When the gas-phase reaction CoCp(CO)2 + SiCl(OSiH3)3 → CoCl(CO)2 + Si(OSiH3)3(cyclo[CHCHCHCHCH]) (second reactant: a molecular model of a chloride; surface modeled: silica) is calculated with r2SCAN-D4//ωB97X-D3(BJ) (remark: not checked against measurements), the 298 K activation enthalpy for the triplet channel measured from the separated-reactant asymptote is 176.1 kJ/mol. When SiMe3(NMe2) adsorbed on α-quartz SiO2(0001) with 9.7 geminal silanols per nm² (adsorbed as the whole molecule, 0.70 per square nanometre) is calculated with r2SCAN+rVV10, the Bader net charge on the adsorbed molecule or its fragments is 0.14 e and the ΔE$_{vac}$ on adsorption is -0.81 eV. We ran DFT-r2SCAN on B on Y's site in YAG (Y3Al5O12) (Ia-3d) and found that its shortest B–O bond length, q = -2 is 1.43 Å and its Δr(B) from the lattice site, q = -2 is 1.60 Å. We ran DFT-HSE06 on free-standing 1T-PtSe$_2$ monolayer with Sn at the Se site (remark: such values missed their lab check) and found that its donor level (+/0) above E$_v$ is 0.28 eV, its donor level (+/0) below E$_c$ is 1.70 eV, its ε(+1/0) vs. vacuum is -5.85 eV, its acceptor level (0/−) above E$_v$ is 1.15 eV, its acceptor level (0/−) below E$_c$ is 0.83 eV and its ε(0/-1) vs. vacuum is -4.99 eV. We ran scalar-relativistic CCSD(T) on a single gas-phase pair of neutral Si and I atoms (lowest state found, referenced to the free atoms) (remark: not checked against measurements) and found that its pair potential V(r) at r = 0.45 Å is 1859.8 eV, its pair potential V(r) at r = 0.5 Å is 1388.7 eV, its pair potential V(r) at r = 0.6 Å is 830.5 eV, its pair potential V(r) at r = 0.7 Å is 507.2 eV, its pair potential V(r) at r = 0.8 Å is 313.3 eV and its pair potential V(r) at r = 0.9 Å is 200.9 eV. We ran r2SCAN+SOC + Boltzmann transport with a constant mean free path on Cu$_4$LaP$_3$ (P4/nmm) (crystal structure from r2SCAN) (remark: the same calculation in r2SCAN missed its lab check) and found that its apparent carrier concentration from the magnitude of the mean Hall coefficient at 295 K is 0.538 ×10²² cm⁻³ and its Hall mobility at 295 K normalized to a 1 nm mean free path is 3.45 cm2/V·s. When an O atom (bonded to 2 Ga and 1 Zn; 1.96 Å from the defect) at interstitial H (charge +1; as a hydroxyl; nearest metals Ga at 2.4 Å, Ga at 2.7 Å, In at 2.7 Å, Zn at 2.8 Å and Ga at 2.9 Å) in amorphous multicomponent oxide with In, Ga and Zn cations in a mole ratio of 2:3:1 is calculated with LAK on r2SCAN geometries (remark: such values missed their lab check; a learned potential made the glass), the C_Q(¹⁷O) is 4.13 MHz. When V_O in a-In-Ga-Zn-O (In:Ga:Zn = 5:1:6) is calculated with HISS (remark: a learned potential made the glass; not checked against measurements; leaves out sites that trap nothing; some of its traps are shallow in r2SCAN, and may ionise in a larger cell), the standard deviation of the ε(+2/0) transition level across defect sites is 0.38 eV, the standard deviation of the (+2/0) charge transition level over sites, after any downhill hop in each charge state is 0.39 eV and the inter-site standard deviation of the ε(+2/0) transition level, same-site charge states is 0.35 eV. We ran B2GP-PLYP-D3(BJ)//ωB97X-D3(BJ) on the gas-phase dissociative ionization e⁻ + Rh(EtCp)(CO)2 → Rh(CO)2 + EtCp⁺ + 2 e⁻ (remark: not checked against measurements; a ground state's spin is unsure) and found that its thermochemical reaction threshold ΔE(0 K) is 11.93 eV. We ran RPBE on $\mathrm{V_{Ru}}$-mediated $\mathrm{Ni_{Ru}}$ diffusion in hcp Ru (P6$_3$/mmc) (path: the lowest for long-range travel) and found that its activation energy for migration is 1.92 eV. When Cl atom transfer from adsorbed Al(CH$_3$)$_2$Cl to the Al-terminated RuAl(100) surface, leaving Al(CH$_3$)$_2$* is calculated with harmonic transition-state theory on r2SCAN+rVV10//rev-vdW-DF2 (remark: the same calculation in rev-vdW-DF2 missed its lab check on barriers), the 200 °C forward rate constant, log10(k/s⁻¹) is 6.0, the 300 °C forward rate constant, log10(k/s⁻¹) is 7.2, the 400 °C forward rate constant, log10(k/s⁻¹) is 8.1, the log10 of the reverse rate constant in s⁻¹ at 300 °C, per site at unit coverages is 11.9 and the log10 γ at 300 °C, γ = reaction probability per gas-surface collision is 0.0. We ran CCSD(T)//ωB97X-D3(BJ) on gaseous AlH2(NHMe) (name: dihydrido(methylamido)aluminium) (remark: not checked against measurements; the ion is at best metastable) and found that its EA_ad is -0.14 eV and its VDE of the anion is 0.49 eV. We ran DFT-r2SCAN on a Zn atom (bonded to 4 O; to 5 O without the defect; 2.58 Å from the defect) at an O vacancy (charge 0; the missing O was bonded to 1 In and 3 Zn; nearest metals In at 1.6 Å, Zn at 1.8 Å, Zn at 2.2 Å, Zn at 2.6 Å and In at 3.2 Å) in amorphous InGaZnO$_4$ (remark: such values missed their lab check; a learned potential made the glass) and found that its ⁶⁷Zn C_Q is -25.8 MHz and its electric field gradient asymmetry parameter is 0.36. When a single gas-phase pair of neutral Be and Hg atoms (lowest electronic state found, unrestricted calculation) is calculated with scalar-relativistic r2SCAN, the net number of unpaired spins at a separation of 1.6 Å is 0.00, the net number of unpaired spins at a separation of 1.8 Å is 0.00, the net number of unpaired spins at a separation of 2 Å is 0.00, the net number of unpaired spins at a separation of 2.2 Å is 0.00, the net number of unpaired spins at a separation of 2.4 Å is 0.00 and the net number of unpaired spins at a separation of 2.6 Å is 0.00. When *Al(CH$_3$)$_2$Cl decomposition to *Al(CH$_3$)Cl + *CH$_3$ over the Al-terminated (001) facet of θ-phase CuAl$_2$ with acetylacetonate (acac) preadsorbed at 2.2 nm⁻² (1.83 nm² cell, acac: acetylacetonate) is calculated with harmonic transition-state theory on r2SCAN+rVV10//rev-vdW-DF2 (remark: the same calculation in rev-vdW-DF2 missed its lab check on clean surfaces' barriers; the layer has a lower arrangement that the search missed; the surface itself rearranges; any barrier to entering the layer is left out; may be too fast, as any rise to the separated fragments isn't counted), the log10 of the reactive sticking coefficient at 300 °C, neglecting site blocking by the layer is -0.4. We ran optB88-vdW//rev-vdW-DF2 on SiCl$_3$I* → SiCl$_3$* + I* on Si-terminated C54-TiSi$_2$(111) (8.8 preadsorbed Si/nm²) (slab area 1.36 × 10⁻¹⁴ cm² per cell) (remark: not checked against measurements) and found that its energy change of the surface reaction, each species adsorbed on its own is -0.77 eV.